First-principles data

Calculations on glassy Hf0.37Ta0.31Al0.25Zr0.07O2.03 with r2SCAN+rVV10 (remark: a learned potential made the glass) yield a ρ of 7.265 g/cm³, a modulus of elasticity in tension of 123 GPa, an avg. CN of cations of 5.67, an average bond length of 2.002 angstrom and a per-atom formation energy of -3.35 eV atom⁻¹.

Calculations on glassy Hf0.83Ti0.09Ta0.08O2.04 with r2SCAN with HSE06's shift (remark: a learned potential made the glass) yield a theoretical Tauc bandgap Eg of 4.49 eV and a n(633 nm) of 2.126.

Calculations on glassy La0.58Al0.08Te0.34O1.67 with r2SCAN meta-GGA (remark: a learned potential made the glass) yield a dielectric constant κ (static) of 18.9.

Calculations on glassy ZrSrSiOxNy (Zr:Sr:Si = 58:34:8, O:N = 88:12) with r2SCAN+rVV10 (remark: a learned potential made the glass) yield a ρ of 4.801 g/cm³, a modulus of elasticity in tension of 90.7 GPa, an avg. CN of cations of 6.02, an average bond length of 2.283 angstrom and a per-atom formation energy of -3.23 eV atom⁻¹.

With r2SCAN meta-GGA, we obtain for amorphous Si73Na20Zr7 oxide (remark: a learned potential made the glass) a dielectric constant κ (static) of 5.57.

Calculations on glassy SiOxNy (O:N = 66:34) with r2SCAN with HSE06's shift (remark: a learned potential made the glass) yield a theoretical Tauc bandgap Eg of 5.25 eV and a n(633 nm) of 1.644.

With r2SCAN meta-GGA, we obtain for amorphous Al79Hf21 oxide (remark: a learned potential made the glass) a dielectric constant κ (static) of 10.6.

Calculations on glassy Si–C–N (46 at.% Si, 20 at.% C and 34 at.% N, mass density 2.736 g cm⁻³) with r2SCAN+rVV10 (remark: a learned potential made the glass) yield a modulus of elasticity in tension of 248 GPa, an average bond length of 1.844 angstrom, a per-atom formation energy of -0.528 eV atom⁻¹ and a pressure (p) of -11 GPa.

Calculations on amorphous Zr47Al29Ta24 oxide with r2SCAN with HSE06's shift (remark: a learned potential made the glass) yield a theoretical Tauc bandgap Eg of 4.95 eV and a n(633 nm) of 2.062.

Calculations on glassy Ta0.38Ga0.26Ti0.22Si0.14O2.06 with r2SCAN with HSE06's shift (remark: a learned potential made the glass) yield a theoretical Tauc bandgap Eg of 4.44 eV and a n(633 nm) of 2.002.

With r2SCAN meta-GGA, we obtain for glassy Hf0.53Si0.25Sr0.22O1.78 (remark: a learned potential made the glass) a dielectric constant κ (static) of 12.3.

With HSE06 hybrid DFT, we obtain for glassy Ge0.33As0.12Se0.55 (remark: a learned potential made the glass) a theoretical energy gap excluding band tails of 1.98 eV.

With r2SCAN with HSE06's shift, we obtain for glassy HfLaYOxNy (Hf:La:Y = 70:23:7, O:N = 57:43) (remark: a learned potential made the glass) a theoretical Tauc bandgap Eg of 3.29 eV and a n(633 nm) of 2.384.

With r2SCAN with HSE06's shift, we obtain for glassy Si-H (22 at.% H, balance Si, mass density 2.140 g cm⁻³) (remark: a learned potential made the glass; this method failed a lab check: refractive index) a n(633 nm) of 3.765.

With r2SCAN+rVV10, we obtain for glassy Si0.57Y0.38Al0.05O1.785 (remark: a learned potential made the glass) a ρ of 3.574 g/cm³, a modulus of elasticity in tension of 88.3 GPa, an avg. CN of cations of 4.95, an average bond length of 1.974 angstrom and a per-atom formation energy of -3.32 eV atom⁻¹.

With r2SCAN meta-GGA, we obtain for glassy Ta0.66Zn0.17Zr0.17O2.16 (remark: a learned potential made the glass) a dielectric constant κ (static) of 19.5.